BaSrF4 (R-3m) by DFT (PBE) -> CBM effective mass 0.50 m_0
Ge₄SnSiN₈ (Pm, monoclinic) by r2SCAN meta-GGA -> calculated bandgap energy 2.3 eV
Be2YN2Br (P-6m2), (11-20) surface, 6.3 Å film by DFT (PBE) (remark: doubtful: the cells may differ in a second way, such as a distortion that only some of them made, so their differences needn't come from the stated change) -> calculated minimum direct band gap 1.014 eV
SnGe (P6₃mc, hexagonal) by DFT-LDA (remark: doubtful: it includes the strain energy of another functional's geometry) -> ΔHf 0.0 eV/atom
WGeSi (I4mm, tetragonal), (110) surface, 9.2 Å thick by DFT (PBEsol) -> E_surf 2.2 J m-2
BiSbSeTe₂ (P2/m, monoclinic), nanosheet, 1 layer thick by r2SCAN+D3(BJ) -> conduction band minimum below the vacuum level 4.4 eV
boron phosphide (BP) (R3m, rhombohedral), C at the P position (CP), on 1 of 25 sublattice sites by r2SCAN meta-GGA -> calculated widest band gap in the vicinity of the Fermi level 0.975 eV, calculated HOMO-LUMO gap 0.000 eV [measured: undoped BP (zincblende, F-43m): band gap = 2.1 eV (300 K)]
ZrSeTe (P3m1, trigonal) by revTPSS -> N(E) within ~0.4 eV of EF 0.258 states/eV per atom